Simulation summary

We ran DFT (r2SCAN) on UPt2Si (space group Pnma) and found that its volumetric mass density is 15.11 g/cm^3, its ΔE vs. competing phases is 38 meV/atom, its cohesive energy of the solid is 6.31 eV per atom and its Fermi-level density of states is 0.56 per eV per atom.

When ScAl2Ge (space group I4/mmm) is calculated with DFT (r2SCAN), the volumetric mass density is 4.11 g/cm^3, the ΔE vs. competing phases is 44 meV/atom, the cohesive energy of the solid is 4.21 eV per atom and the Fermi-level density of states is 0.26 per eV per atom.